| compound | symmetry | method | bulk modulus B [GPa] |
|---|---|---|---|
| CPbSc3 | Pm-3m, #221 | PET-MAD-S 1.6 (machine-learned potential) | 91 |